epsilon-Bi$_{2}$O$_{3}$ in Pccn, #56, sulfur-for-oxygen substitution, 8e Wyckoff site, (x, y, z) = (0.13, 0.06, 0.83) by DD-RSH-CAM (remark: further charges may be stable) → (+4/+3) CTL above the VBM 0.07 eV, (+4/+3) CTL below the CBM 3.88 eV, (+3/+2) CTL above the VBM 1.14 eV, (+3/+2) CTL below the CBM 2.80 eV, (+2/0) CTL above the VBM 1.95 eV, (+2/0) CTL below the CBM 1.99 eV
hexagonal GeO$_{2}$, sulfur-for-oxygen substitution by HSE06 → (+1/0) CTL above the VBM 1.55 eV, (+1/0) CTL below the CBM 3.91 eV
hafnon (HfSiO$_{4}$), defect pair of a boron-for-silicon substitution and hydrogen at an interstitial site by r2SCAN → (+1/0) CTL above the VBM -0.06 eV, (0/-2) CTL above the VBM 4.85 eV
KSi2P3 in C2/c, Si on P's site, site 8f at 0.13 0.19 0.32 by r²SCAN with HSE06 band edges → (+1/0) CTL above the VBM 0.33 eV, (+1/0) CTL below the CBM 1.36 eV, (0/-1) CTL above the VBM 1.03 eV, (0/-1) CTL below the CBM 0.65 eV
GeS2 in I-42d, S on Ge's site by DD-RSH-CAM → (+2/+1) CTL above the VBM 0.99 eV, (+2/+1) CTL below the CBM 3.43 eV, (+1/0) CTL above the VBM 1.66 eV, (+1/0) CTL below the CBM 2.77 eV, (0/-1) CTL above the VBM 2.56 eV, (0/-1) CTL below the CBM 1.87 eV
Ba1 Bi2 Mg2 in P$\bar{3}$m1, #164, bismuth self-interstitial by r²SCAN+rVV10 with HSE06 band edges (remark: further charges may be stable) → (+3/+2) CTL above the VBM 0.13 eV, (+3/+2) CTL below the CBM 0.99 eV, (+2/+1) CTL above the VBM 0.36 eV, (+2/+1) CTL below the CBM 0.76 eV, (+1/0) CTL above the VBM 0.74 eV, (+1/0) CTL below the CBM 0.38 eV
BiRhSe in P213, Cl on Se's site by r²SCAN with HSE06 band edges (remark: further charges may be stable) → (+1/0) CTL above the VBM 0.68 eV, (+1/0) CTL below the CBM 0.02 eV
Ag1 B1 Se2 in I$\bar{4}$2d, #122, arsenic-for-selenium substitution by r²SCAN with HSE06 band edges → (0/-1) CTL above the VBM 0.95 eV, (0/-1) CTL below the CBM 1.67 eV
O5 S1 Sn2 in P$\bar{4}$2$_{1}$c, #114, hydrogen at an interstitial site by r²SCAN with HSE06 band edges → (+1/-1) CTL above the VBM 2.68 eV, (+1/-1) CTL below the CBM 1.91 eV
α-Al2O3 in R-3c, Zn on Al's site next to interstitial Cu by r2SCAN (remark: Zn_Al–Cu_i(+2) can rearrange into a lower defect; Zn_Al–Cu_i can rearrange into a lower defect) → (+2/+1) CTL above the VBM 0.87 eV
chalcopyrite-type CuPN$_{2}$, lithium at an interstitial site by r²SCAN with HSE06 band edges → (+1/0) CTL above the VBM 3.23 eV, (+1/0) CTL below the CBM 0.05 eV
H10 Mg3 Rb4 in Cmce, #64, erbium-for-magnesium substitution, on the 8f position with (x, y, z) = (0, 0.12, 0.84) by r²SCAN with HSE06 band edges (remark: 4f levels left out) → (+1/0) CTL above the VBM 3.00 eV, (+1/0) CTL below the CBM 1.47 eV, (0/-1) CTL above the VBM 4.13 eV, (0/-1) CTL below the CBM 0.33 eV
Sn1 Te1 in Pnma, #62, nitrogen-for-tellurium substitution by HSE06 → (0/-1) CTL above the VBM 0.00 eV, (0/-1) CTL below the CBM 0.47 eV
Cu1 Ga1 Hg2 S4 in I$\bar{4}$, #82, hydrogen at an interstitial site by HSE06 → (+1/0) CTL above the VBM 0.98 eV, (+1/0) CTL below the CBM 0.00 eV
Cu2BeSiTe4 in I-42m, Cu vacancy by DD-RSH-CAM → (0/-1) CTL above the VBM 0.04 eV, (0/-1) CTL below the CBM 0.91 eV
ordered CdTe$_{0.75}$Se$_{0.25}$ in R3m, #160, tellurium-on-cadmium antisite defect, Wyckoff site 3a, x = 0, y = 0, z = 0.74 by HSE06 (remark: further charges may be stable) → (+2/+1) CTL above the VBM 0.15 eV, (+2/+1) CTL below the CBM 1.04 eV, (+1/0) CTL above the VBM 0.42 eV, (+1/0) CTL below the CBM 0.77 eV, (0/-2) CTL above the VBM 1.15 eV, (0/-2) CTL below the CBM 0.04 eV